Computed values

orthorhombic CsPbCl3 [Pnma] | AM05 (remark: doubtful: it includes the strain energy of another functional's geometry) | formation energy -1.47 eV/atom
Pt4Ni3PdAu4Ga4 [I4mm] | r²SCAN+rVV10 (remark: doubtful: it includes the strain energy of another functional's geometry) | formation energy -0.31 eV/atom
HfZrTa4Mo2C6 [Pm] | r2SCAN meta-GGA | formation energy -0.60 eV/atom
Sc4Pt2Ag [R-3m] | r2SCAN meta-GGA (remark: doubtful: it includes the strain energy of another functional's geometry) | formation energy -0.90 eV/atom
TaNbIn [I4mm] | r²SCAN+rVV10+SOC (remark: doubtful: it includes the strain energy of another functional's geometry) | formation energy 0.00 eV/atom
PtNiSi [P4/nmm] | HSE06 hybrid DFT (remark: doubtful: it includes the strain energy of another functional's geometry) | formation energy -0.77 eV/atom
Ag4Ga4TeSSe6 [P1] | DFT-LDA (remark: doubtful: it includes the strain energy of another functional's geometry) | formation energy -0.27 eV/atom
MgAg2SiTe2S2 [C2] | DFT (PBEsol) | formation energy -0.42 eV/atom
CoNiCu2 [R3m] | PET-OMat-S (machine-learned potential) | formation energy 0.04 eV/atom
Sc4Rh8Zn2InGe [C2/m] | r²SCAN+SOC (remark: doubtful: it includes the strain energy of another functional's geometry) | formation energy -0.90 eV/atom
Mg2Ni10AsP3 [C2] | DFT (PBEsol) | formation energy -0.48 eV/atom
SrAgIn [P-62m] | r²SCAN+SOC (remark: doubtful: it includes the strain energy of another functional's geometry) | formation energy -0.42 eV/atom